First-principles data

We ran r²SCAN on Mn5 O8 (C2/m, no. 12) and found that its ΔE_f is -2.07 eV atom⁻¹. We ran the Bethe-Salpeter equation for an X-ray absorption spectrum (on r²SCAN's bands) on As2 Dy1 K3 S8 (C2/c, no. 15) (remark: at one of S's 4 sites) and found that its BSE-calculated cross-section σ at the first peak of the sulfur K-edge NEXAFS spectrum is 0.25 Mb. When Cr2 La3 N6 (I4/mmm, no. 139) is calculated with r²SCAN, from the Fermi surface, the mean plasma energy ħω_p is 2.68 eV. When Bi2 Co1 Mn1 O6 (C2/c, no. 15) is calculated with r²SCAN+U, with PBEsol+U's ε∞, the total (electronic + ionic) dielectric constant is 46.6. We ran Boltzmann equation in r²SCAN+U on CaMnO3 (calcium manganese oxide) (Pnma, no. 62) and found that its coherence fraction κ_C/κ_L at 300 K (r2SCAN+U, BTE) is 7.56 % and its mean fractional linewidth ⟨Γ/ω⟩ at T = 300 K from the r2SCAN+U phonon Boltzmann equation is 1.62 %. When Al2 Mo1 O6 (P42/mnm, no. 136) (temperature: 600) is calculated with HSE, the BTE-predicted c-direction phonon thermal conductivity κ_ph at 600 K in HSE06 is 4.47 W m⁻¹ K⁻¹. When Pd2 Po1 Sb1 (P-6m2, no. 187) is calculated with r²SCAN+rVV10, the energy width of the hyperbolic regime is 0.00 eV, the C* (CIE L*C*h) is 3, the lightness L* is 86, the color coordinate a* is 3, the b* is 2 and the minimum ħω_p over polarizations is 6.03 eV. When Be1 Ge1 O4 Pb1 (P63, no. 173) is calculated with HSE, the calculated minimum direct energy gap is 5.20 eV.